{"compound": "rutile GeO₂", "system": "molybdenum-on-germanium substitution, charge +1, spin 1/2, about D2h symmetry, nucleus: Ge with 6 O at 1.85 to 1.92 Å, 2.94 Å from the atom with the most spin, mean of 2 alike", "method": "hybrid DFT (HSE06)", "remark": "the isotropic part lacks core polarization", "isotropic ⁷³Ge hyperfine coupling a [MHz]": -44.9, "axial ⁷³Ge hyperfine coupling b (A∥ = a + 2b) [MHz]": -0.91}
{"compound": "vacancy-compensated Zr-doped rocksalt Zn₀.₆₇Mg₀.₃₃O (Zr on 4.17% and vacancies on 4.17% of all cation sites)", "system": "fully relaxed Zn₂₈Mg₁₆Zr₂O₄₈ supercell, one special quasi-random structure", "method": "DFT (LDA)", "remark": "the same calculation in r2SCAN+rVV10 missed its lab check", "energy relative to the wurtzite phase [meV per formula unit]": -9.8}
{"compound": "the aqueous cleavage of the Ge-Si bond of Ge(OH)3-SiH3 (a cluster model of SiGe) by acid hydrolysis with H3O⁺", "system": "3 further explicit waters, etchant at 1 mol/L, dissociative path", "method": "ωB97M-V/C-PCM//B3LYP-D4", "remark": "this method missed its lab check; no saddle was found, so a constrained structure stands in for it; probably too high, as the hydronium must stay beside the bond", "Gibbs energy of the second transition state relative to the separated reactants (Ge-O forms and H transfer, 25 °C) [kJ/mol]": 175.3}
{"compound": "β-Si3N4(10-10) with 4.5 NH2 and 4.5 NH per nm²", "system": "band of the rock of CH3 bonded to Si (the highest in wavenumber of 3 such; 3 modes per cell) at the reacting site after the step N-H* + SiMe3(NMe2) → N-SiMe3* + HNMe2, 1.3 nm² cell", "method": "DFT-PBEsol", "remark": "such values missed their lab check in r2SCAN+rVV10; the product may have lower forms", "harmonic wavenumber (intensity-weighted mean) [cm-1]": 827}
{"compound": "NiSi", "space_group": "Pnma", "system": "F-O pair (F off-centre on a vacant Si site and O off-centre on a vacant Ni site), MnP type structure, 96-site supercell, 2.47 Å apart, on lattice sites 2.26 Å apart, sharing no host neighbours, F beside 2 Ni, O beside 3 Si", "method": "DFT (r2SCAN)", "remark": "not checked against measurements; may include binding to the vacancies beside the guests; the interaction reaches far, so further shells and periodic images may matter", "binding energy (positive if they attract) [eV]": 0.995}
{"compound": "ferroelectric orthorhombic HfO₂", "system": "scandium-on-hafnium substitution, total magnetic moment 1 μB for q = 0 and 0 μB for q = -1", "method": "hybrid DFT (HSE06)", "remark": "the same atoms are lower as another defect", "transition level above valence band (0/-1) [eV]": 0.72, "transition level below conduction band (0/-1) [eV]": 5.37}
{"compound": "Cu", "space_group": "Fm3̄m, no. 225", "system": "loosely packed step along the [112̄] direction on the (111) facet, no reconstruction, monolayer-high", "method": "DFT-PBEsol", "remark": "not checked against measurements; fitted to a few narrow terraces", "step-step repulsion coefficient A (in an energy per length of A/w² for terraces of width w) [meV Å]": 111}
{"compound": "clean Pd(111) surface", "system": "C atom (bonded to O and Mo; one of 3 alike) of intact adsorbed Mo(CO)6, surface coverage 0.95 nm⁻²", "method": "r2SCAN ΔSCF on r2SCAN+rVV10 geometries", "remark": "not checked against measurements; at best metastable, as a reacted form is lower", "core-level C 1s binding-energy shift (relative to C bonded to O and Mo in gaseous hexacarbonylmolybdenum, after adding the adsorbate-free surface's work function) [eV]": -2.35, "initial-state part of the C 1s shift (relative to C bonded to O and Mo in gaseous hexacarbonylmolybdenum, after adding the adsorbate-free surface's work function) [eV]": 0.19, "final-state (screening) part of the C 1s shift (relative to C bonded to O and Mo in gaseous hexacarbonylmolybdenum, after adding the adsorbate-free surface's work function) [eV]": -2.54}
{"compound": "pristine Cu₂O (111) facet", "system": "N atom (bonded to 2 H and C, and to Cu of the surface) of intact adsorbed aniline, surface coverage 0.81 nm⁻²", "method": "HSE06 ΔSCF on r2SCAN+rVV10 geometries", "remark": "not checked against measurements; another termination may be more stable; the surface is metastable, as it has a lower form; includes a rearrangement of the slab", "core-level N 1s binding-energy shift (relative to N bonded to 2 H and C in gaseous aniline) [eV]": 0.97}
{"compound": "Gd-doped monoclinic Hf₀.₅Zr₀.₅O₂ (P21/c) with Gd on 6.25% of cation sites and charge-compensating vacancies on 1.56% of O sites", "system": "epitaxially strained to the (001) plane of the polar phase at +2% biaxial strain, in its own lowest-energy orientation, single Hf₁₅Zr₁₅Gd₂O₆₃ SQS", "method": "r2SCAN+rVV10", "remark": "not checked against measurements", "energy relative to the polar Pca21 film [meV per formula unit]": -56.6}
{"compound": "4H-SiC", "space_group": "P63mc", "system": "Al on Si's site next to interstitial F, on the hexagonal site of Si, net spin 1 μB at charge -1 and 0 μB at charge -2", "method": "DD-r2SCAN + one-dimensional multiphonon theory with HSE06 coupling", "remark": "one charge is never the lowest (negative U); the pair isn't bound at some charges; such values missed their lab check badly, and real capture can be far faster", "direct multiphonon capture cross-section at 300 K (electron capture at charge -1) [cm²]": 6.9e-20}
{"compound": "perovskite-type BaTiO₃/BaZrO₃ superlattice with (001) interfaces", "system": "1 and 1 cation planes in turn, stress-free, space group Amm2, pseudocubic axes a ≤ b", "method": "PBEsol on r2SCAN+rVV10 geometries", "remark": "not checked against measurements", "mean Born effective charge of Zr along a [e]": 6.22, "mean Born effective charge of Zr along b [e]": 6.22, "mean Born effective charge of Zr along c [e]": 6.55, "mean Born effective charge of O along a [e]": -2.82, "mean Born effective charge of O along b [e]": -2.82, "mean Born effective charge of O along c [e]": -3.01}
{"compound": "clean Mo(110) surface", "system": "band of the antisymmetric deformation of CH3 bonded to two Mo and Pt (mixed with the antisymmetric deformation of CH3 bonded to Pt; the higher in wavenumber of 2 such; one mode per cell) at the reacting site after the step Pt(MeCp)Me3 → Pt(MeCp)Me2* + Me*, lateral cell size 1.1 nm²", "method": "DFT-PBEsol", "remark": "such values missed their lab check in r2SCAN+rVV10; other bonds also changed, which the equation doesn't show; the product may have lower forms", "harmonic wavenumber [cm-1]": 1363}
{"compound": "Ru substituting on the Si sublattice at the symmetric Σ9 (221)[11̄0] tilt grain boundary in C1 (fluorite) CoSi₂", "system": "one solute per 1.27 nm² of boundary area", "method": "DFT (r2SCAN)", "remark": "not checked against measurements", "Rice-Wang change in the work of separation per solute atom (negative if embrittling) (solute at its most stable site on either fracture surface) [eV]": 0.29, "change in the work of separation per area (solute at its most stable site on either fracture surface) [J/m²]": 0.04, "free-surface segregation energy from a substitutional site in bulk CoSi2 (negative if bound) (solute at its most stable site on either fracture surface) [eV]": -0.92}
{"compound": "Ti at the Ir/TaN coincidence phase boundary, (111) plane of Ir against the Ta-terminated (0001) plane of WC-type TaN", "system": "Γ = 1/1.02 atoms/nm², 16:13 interface supercell, twisted by 13.9°, TaN lattice strained 2.7% and 2.7%", "method": "DFT-PBEsol", "remark": "not checked against measurements; an idealized interface, with no sites tried inside the TaN", "segregation energy from a substitutional site in bulk Ir (negative if bound) (most stable site) [eV]": 0.11}
{"compound": "the first transition state in the aqueous cleavage of the Hf-O bond of Hf(OSiH3)2(OH)-OSiH3 (a cluster model of a silicate of Hf) by HF", "system": "3 further explicit waters, etchant at 1 mol/L, a path on which the metal first binds the new group; at this point: Hf-F forms", "method": "B3LYP-D4/C-PCM", "Hf-O distance (bond to the leaving group) [Å]": 2.007, "magnitude of the imaginary frequency [cm-1]": 121, "Hf-F distance (forming bond) [Å]": 2.750, "angle between the forming bond and the bond to the leaving group [degrees]": 136}
{"compound": "beta-Ga₂O₃", "system": "selenium-on-oxygen substitution, three-coordinated O site next to two octahedral Ga, defect charge +2, Se relaxed away from the ideal site, carrier scattering omitted, defect concentration 1×10²⁰ cm⁻³, average over directions", "method": "PBEsol (partly with r2SCAN force constants) + T-matrix and Boltzmann transport", "remark": "the same calculation in r2SCAN missed its lab check on dopants that give free carriers; the defect's scattering is probably a little low", "lattice thermal conductivity at 300 K (with only the defect's force-constant change) [W/(m K)]": 12.3}
{"compound": "H₃PO₄-aided aqueous hydrolysis of Si-O in Si(C₆H₅)(OH)₂-OSiH₃, a cluster model of a low-κ film or a silane monolayer", "system": "with 3 extra explicit water molecules and 1 M etchant, via an associative route", "method": "ωB97M-V/C-PCM//B3LYP-D4", "remark": "this method missed its lab check", "Gibbs energy of the reactant complex relative to the separated reactants (25 °C) [kJ/mol]": 33.2, "Gibbs energy of the first transition state relative to the separated reactants (Si-O forms, 25 °C) [kJ/mol]": 75.3, "Gibbs energy of the first intermediate relative to the separated reactants (adduct, 25 °C) [kJ/mol]": 66.1, "Gibbs energy of the second intermediate relative to the separated reactants (adduct, 25 °C) [kJ/mol]": 91.8, "Gibbs energy of the product complex relative to the separated reactants (25 °C) [kJ/mol]": 35.1}
{"compound": "amorphous indium gallium oxide with an atomic In:Ga ratio of 1:5", "system": "Ga atom (neighbours O at 1.93, 1.93, 1.95, 1.97 and 2.25 Å; H at 1.89 Å; nearest metal Ga at 2.97 Å; 1.89 Å from the defect) at interstitial H (charge -1; as H on metal; nearest metals Ga at 1.9 Å, In at 1.9 Å, Ga at 3.0 Å, Ga at 3.2 Å and Ga at 3.5 Å)", "method": "DFT (r2SCAN)", "remark": "such values missed their lab check; a learned potential made the glass; usually not the lowest form at this charge", "quadrupole coupling C_Q of ⁷¹Ga [MHz]": -10.5, "field-gradient asymmetry η": 0.17}
{"compound": "(101) surface of α-cristobalite SiO₂ with 4.9 Q³ silanols per nm²", "system": "reaction O-SiH(NMe2)2* + OH → O-SiH(NMe2)(OH)* + NMe2 (ligand's substitution by a radical; following O-H* + SiH(NMe2)3 → O-SiH(NMe2)2* + HNMe2; the grafted Si is bonded to one O of the surface), periodic cell with a 1.63 nm² cross section", "method": "r2SCAN+rVV10", "highest occupied level of the slab (after the step, with any gaseous product gone, relative to vacuum) [eV]": -6.15, "lowest unoccupied level of the slab (after the step, with any gaseous product gone, relative to vacuum) [eV]": -1.13, "change in the cell's outward dipole (after the step, with any gaseous product gone, from the surface before the step) [e Å]": -0.10}
{"compound": "clean Ge(100)-p(2×2) surface with asymmetric dimers", "system": "Cl atom (bonded to Ti, and to Ge of the surface) of intact adsorbed TiCl4, surface coverage 0.78 nm⁻²", "method": "r2SCAN ΔSCF on r2SCAN+rVV10 geometries", "remark": "its lab check passed, but had no case like this", "core-level Cl 2p3/2 binding energy (from the vacuum level of the adsorbate-free surface, calibrated to one measured line) [eV]": 203.81}
{"compound": "unsaturated bond on a Ga atom bonded to three As atoms, close to the interface of Al₂O₃ on In₀.₅Ga₀.₅As(110)", "system": "1.2 Å into the In0.5Ga0.5As from interface 1, the upper (110) face of In0.5Ga0.5As against Al2O3, total charge 0, reaction: Ga-H + H2O → Ga-OH + H2", "method": "hybrid DFT (HSE06)", "remark": "one path at one site in one model; the products have a lower arrangement; not checked against measurements", "reverse barrier [eV]": 0.85, "reaction energy (final less initial state) [eV]": 0.02}
{"compound": "the gas-phase protolysis HfF4 + HN(CH3)2 → Hf(N(CH3)2)F3 + HF", "method": "collision-limit rate theory on ωB97M-V//ωB97X-D3(BJ)", "remark": "this method missed its lab check on rates; no saddle was found, and the real rate may be far lower; the pair may be trapped as a complex; a second search found a slower path, over a saddle", "log10 of an upper bound on the rate constant in cm³ molecule⁻¹ s⁻¹ (100 °C, high-pressure limit)": -24.0, "log10 of an upper bound on the rate constant in cm³ molecule⁻¹ s⁻¹ (200 °C, high-pressure limit)": -20.9, "log10 of an upper bound on the rate constant in cm³ molecule⁻¹ s⁻¹ (300 °C, high-pressure limit)": -18.9, "log10 of an upper bound on the rate constant in cm³ molecule⁻¹ s⁻¹ (400 °C, high-pressure limit)": -17.5}
{"compound": "reaction Mo((CH3)3CN)2(CH3NCH2)(N(CH3)2)* → Mo((CH3)3CN)2(N(CH3)2)* + CH3NCH2* on Si-terminated Mo5Si3(110)", "method": "harmonic transition-state theory on optB88-vdW//rev-vdW-DF2", "remark": "the same calculation in rev-vdW-DF2 missed its lab check on barriers; the barrier may be too low, as DFT didn't follow the whole path", "log10 of the forward rate constant in s⁻¹ (200 °C)": 10.2, "log10 of the forward rate constant in s⁻¹ (300 °C)": 10.7, "log10 of the forward rate constant in s⁻¹ (400 °C)": 11.0, "log10 of the backward rate constant in s⁻¹ (300 °C, per site at unit coverages)": -3.5}